First-principles data

Within rVV10, Si incorporated on the S sublattice (site 4 of 6) in niobium trisulphide-I (P-1, #2) (substituted fraction x = 1/24) is found to have a substitution energy of 2.63 eV.

Pt incorporated on the Ru sublattice in filled skutterudite BaRu4Sb12 (substituted fraction x = 1/8) was studied in DFT (r2SCAN), where its density of electronic states g(E) within roughly 0.4 eV on either side of the Fermi level equals 0.448 states/eV per atom.

Within DFT (LDA), Mo3S3I (R-3) is found to have a density of electronic states g(E) within roughly 0.4 eV on either side of the Fermi level of 0.577 states/eV per atom.

Within AM05, the neutral H interstitial in tetragonal PtAgCu3 (I4mm, #107) (25-atom simulation cell, with respect to the elemental phases) (remark: doubtful: it includes the strain energy of another functional's geometry) is found to have an E_form of -0.02 eV.

orthorhombic strontium trisulfide(100) (Aea2, #41) (film thickness 6.7 Å) was studied in rSCAN (remark: doubtful: it includes the strain energy of another functional's geometry), where its surface formation energy equals 0.32 J m-2.

thortveitite (Sc2Si2O7) (C2/m) was studied in DFT-PBEsol, where its static dielectric constant κ equals 10.4.

Within HISS, a (100) film of YPd2Au8 (about 7 Å thick (on the ordered crystal's own axes), with Li for the outermost Au) is found to have a computed electronic band gap of 0.00 eV.

Mn incorporated on the Cu sublattice in tetragonal CoCuSn4 (P4/mmm, #123) (substituted fraction x = 1/4) was studied in r2SCAN+rVV10 (remark: doubtful), where its density of electronic states g(E) within roughly 0.4 eV on either side of the Fermi level equals 0.409 states/eV per atom, its spin polarization ratio near the Fermi energy equals -4.34 %, its M_tot per cell equals 0.998 μB and its maximum atom-resolved spin moment equals 3.363 μB.

The (110) surface of NiBiTe (Pmn21) (12.7 Å film) was studied in rVV10, where its E_vac − EF equals 4.57 eV.

orthorhombic CsYLuBr7 (Amm2, #38) was studied in DFT (r2SCAN), where its avg. distance from Lu to its 7 NNs equals 2.837 Å.

Within hybrid DFT (HSE06), rhombohedral ordered K0.8Na0.2At (R-3m, #166) is found to have a computed largest gap near EF of 3.694 eV and a computed HOMO-LUMO energy gap ΔEHL of 3.694 eV.

Within DFT (r2SCAN), the (11-20) surface of MnRhAs (P63mc) (6.0 Å film) is found to have a total magnetic moment per atom of 1.35 μ_B/atom.